Simulation summary

crystal & space group & system & functional & remark & result & expt. \\
\hline
magnesium indium nitride (MgIn$_2$N$_2$) & R$\bar{3}$m & - & strained cells' stresses (r2SCAN) & - & longitudinal elastic stiffness given to AMSET 199 GPa & - \\
copper indium telluride (CuInTe$_2$) & I$\bar{4}$2d & - & Boltzmann equation in r2SCAN+rVV10 & - & Wigner coherence term as a fraction of the total lattice thermal conductivity at 300 K (r2SCAN, Boltzmann transport) 1.80 %; lattice thermal conductivity anisotropy ratio κ$_{max}$/κ$_{min}$ at 300 K (BTE, r2SCAN) 1.02; κ$_{lat}$ along the lowest-conductivity axis (T = 300 K, BTE, r²SCAN) 8.03 W/(m·K); mean phonon Γ/ω at 300 K (r2SCAN BTE) 1.42 %; direction-averaged lattice thermal conductivity κ$_L$ at 300 K from dispersion-corrected r2SCAN 8.15 W/(m·K) & thermal conductivity 4.9 W/(m K) (chalcopyrite, 300 K) \\
TmPdZn intermetallic & P$\bar{6}$2m & - & DFT (r2SCAN) & - & compression modulus 103 GPa & - \\
Ba2LaTaO6 & C2/m & - & hybrid DFT (HSE06) & - & static k value 41 & Ba2LaTaO6 (phase not stated): static permittivity 37.1 (ceramic, microwave frequency) \\
MgZr8 & I4/mmm & - & r2SCAN with the coupling to phonons & - & Sommerfeld constant from r2SCAN with any spin-orbit coupling correction included 41.20 mJ/(mol K²) & - \\
ordered Mg$_{0.125}$Cd$_{0.875}$O & P$\bar{6}$m2 & - & hybrid DFT (HSE06) & - & ΔH$_f$ -1.2 eV per atom & - \\
ordered Hf$_{0.125}$Zr$_{0.875}$ & Immm & (101) surface plane & DFT (r2SCAN) & - & surface energy 1.9 J m⁻² & - \\
La2Cu5Ge3 & P4mm & spin-orbit: if heavy & DFT (r2SCAN) & - & ρ$_{el}$-ph (T = 300 K, lowest-resistivity direction) 26.07 μΩ cm; ratio of the resistivity along the least conductive direction to that along the most conductive 1.11; phonon-limited resistivity at 77 K from the Ziman formula (r2SCAN, including any spin-orbit correction) 5.55 μΩ cm; temperature coefficient of the phonon-limited resistivity at 300 K (r2SCAN, with any spin-orbit correction) 0.348 % per K; electron transport relaxation time τ$_{tr}$ at 300 K (Drude model, r2SCAN, incl. any SOC correction) 8.9 fs; unscreened free-carrier plasma energy (r2SCAN meta-GGA, any SOC correction included) 4.44 eV & - \\
MoSi2-type Ti$_2$Zn & - & - & rev-vdW-DF2 & - & mass per unit volume 5.58 g/cm3; E$_{hull}$ (compound itself excluded from the hull) 4 meV/atom; DOS at the Fermi level 1.09 per eV per atom & - \\
Mn3Co4Ga & I4/mmm & (112) surface & DFT (r2SCAN) & - & surface energy 2.1 J m⁻² & - \\
Co$_3$Cu$_3$O$_{12}$Te$_2$ & R$\bar{3}$ & - & r2SCAN+U & - & compression modulus 163 GPa & - \\
barium tantalum oxide (Ba$_3$Ta$_2$O$_8$) & R$\bar{3}$m & gap: HSE06, wavelength: 420, thickness: 500 & r2SCAN with independent particles and HSE06's gap, where absorption reaches 1 per μm & by direct transitions alone, 0.27 eV above the indirect gap & threshold energy hν for an absorption coefficient of 1 per micron 6.35 eV & - \\
HfNbFe$_4$ intermetallic & F$\bar{4}$3m & (331) surface plane & DFT (r2SCAN) & - & surface energy 2.8 J m⁻² & - \\
CrTiVTe4 & Cm & - & DFT (r2SCAN) & - & shear modulus 33 GPa; elastic modulus (E) 82 GPa & - \\
magnesium scandium chromium sulfide (MgScCrS$_4$) & Imma & - & Boltzmann equation in r2SCAN & - & Wigner coherence term as a fraction of the total lattice thermal conductivity at 300 K (r2SCAN, Boltzmann transport) 2.01 %; mean phonon Γ/ω at 300 K (r2SCAN BTE) 0.83 % & - \\
CrRu$_3$ intermetallic & P6$_3$/mmc & - & DFT (r2SCAN) & - & magnetic moment per atom 0.2 μB/atom & - \\